Computed values

Crystal; Symmetry; System; Functional; Remark; Density of states within about 0.4 eV of the Fermi level [states/eV per atom]
Hf3S2SeTe3; Cm; neutral Hf vacancy (next to 3 S, 2 Se and 1 Te), 27-atom cell; MS0; doubtful: the cell, or its vacuum, may be too small for this result; 0.046
NbMoCu2Al8; P312, No. 149; -; DFT (PBEsol); -; 0.607
Co3Pt2NiSi3; P3m1; -; DFT (r2SCAN); -; 0.578
La2AgSi3; Fmmm, No. 69; -; r²SCAN+SOC; -; 0.383
fcc Rh; -; -; DFT-LDA; -; 1.429
Ta3Nb4CN6; I4mm, No. 107; oxygen at the nitrogen position (ON) (site 3 of 6), 8.33% O substitution; DFT (PBEsol); -; 0.396
L12 VIr3; -; ruthenium at the iridium position (Ru_Ir), 1/24 substitution; r²SCAN+rVV10; -; 0.582
TaMo7; P4/mmm, No. 123; neutral molybdenum vacancy (VMo) (site 4 of 4), 32-site supercell; hybrid DFT (HSE06); -; 0.450